Within r2SCAN on r2SCAN+rVV10 geometries, a substrate-free HfO₂ film with a thickness of 6 cation layers, cut parallel to the (101) plane of the polar Pca21 crystal (polar axis along c, 1×2 supercell, 1 O²⁻ transferred from the negative to the positive surface per 73 Å²) (remark: not checked against measurements; the bare film is only metastable) is found to have a reaction energy ΔE_r for placing charges on the bare slab's two surfaces (per pair, exothermic if negative) of -1.858 eV.

Within r2SCAN+rVV10, a free-standing (101) film of 5 cation layers cut from tetragonal (P42/nmc) Hf0.5Zr0.5O2 (indexed on a 3.6 × 3.6 × 5.2 Å cell, Hf and Zr in alternate planes, with 4 × (O replaced by NH) on each face per 45 Å² cell) (remark: not checked against measurements; the bare film is only metastable) is found to have a formation energy per NH replacing one O of the pristine slab, using NH₃ and producing H₂O (negative if favorable) of 1.066 eV.

Within r2SCAN+rVV10, a substrate-free ZrO₂ film with a thickness of 6 cation layers, cut parallel to the (001) plane of the polar Pca21 crystal (polar direction c, 27 Å² surface cell with 1 H⁺ attached to the negative face and 1 OH⁻ to the positive face) (remark: not checked against measurements; rough, as the bare film leaves this phase) is found to have an energy of reaction of the pristine film with H₂O, per charge pair formed on its faces (negative if exothermic) of -1.026 eV.